## α-As₂Se₃, F in an interstitial position (Fᵢ)
r²SCAN+rVV10 results
minimum F–As interatomic distance in charge state +1: 1.75 Å
minimum F–As interatomic distance in charge state -1: 1.89 Å